We ran HISS on copper interstitial close to the amorphous SiO<sub>2</sub>/amorphous InGaZnO<sub>4</sub> interface (0.2 Å inside a-InGaZnO<sub>4</sub> from interface 2, O coordination number 4 (q = +3) and 2 (q = +1)) (remark: one site in one model; the glass itself may hold the carrier; not converged with the cell's size) and found that its transition level above valence band of amorphous InGaZnO4 (+2/+1) is 2.65 eV.